Computed values

formula	symmetry	system	method	remark	result
monoclinic aluminum niobate	P2/c	-	PBEsol	-	mean electron effective mass 1.34 electron masses
NiAs-type SnCu	-	Ni incorporated on the Cu sublattice (Ni_Cu), on 1 of 16 sublattice sites	PBEsol	-	density of states within about 0.4 eV of the Fermi level 0.301 states/eV per atom
Mg2Hg5Te7	Cm	neutral Mg vacancy (site 2 of 2), 42-atom cell, from the pure elements	LDA	doubtful	formation energy 3.26 eV
monoclinic La2Ti2SiO9	C2/m	Ca incorporated on the La sublattice (Ca_La) (19-fold site), on 1 of 4 sublattice sites	mBEEF	doubtful: it includes the strain energy of another functional's geometry	substitution energy 4.07 eV
Mg2RuSn	P63/mmc	-	MACE-MPA-0 (machine-learned potential)	-	shear modulus (Hill average) 30.33 GPa; Young's modulus (Hill average) 80.31 GPa; elastic constant C11 139.4 GPa; elastic constant C12 102.9 GPa; elastic constant C13 24.41 GPa; elastic constant C33 124.7 GPa
monoclinic CoAsP	P2_1/c	-	HSE06	-	median energy of the optical transitions 3.935 eV
orthorhombic NaNpCO5	Pmn2_1	-	PBE0	doubtful	calculated widest gap near the Fermi level 4.787 eV
AlSn4	-	slab model of the (001) surface, approximately 13 Å thick, with Pb on the outermost Sn sites	LDA	-	density of states within about 0.2 eV of the Fermi level 0.453 states/eV per atom